compound  space group  case  functional  remark  surface formation energy [J m-2]
AcAt₃  P6₃/m  (0001) facet, 12.3 Å thick layer  DFT-r2SCAN  -  0.25
YAlN₂  Pna2₁  (010) facet, 7.0 Å thick layer  DFT-PBEsol  -  1.53
IrCo4  I4/mmm  (101) surface, 7.6 Å film  DFT-PBEsol  -  2.81
Na₂PtS₂  Immm  (010) facet, 16.5 Å thick layer  HISS+SOC  doubtful: it includes the strain energy of another functional's geometry  0.52
Fe₂Rh₆B  Fm3̄m  (111) facet, 17.9 Å thick layer  DFT-HSE06  doubtful: it includes the strain energy of another functional's geometry  2.08
La₂Zr₃Zn₂  R3m  (112̄0) facet, 12.7 Å thick layer  HSE12s  doubtful: it includes the strain energy of another functional's geometry  1.22
Ti₇Rh  Immm  (010) facet, 11.2 Å thick layer  r²SCAN+D3(BJ)+SOC  doubtful: it includes the strain energy of another functional's geometry  2.43
V₃Mo  Cmcm  (010) facet, 8.4 Å thick layer  DFT-PBEsol  -  2.79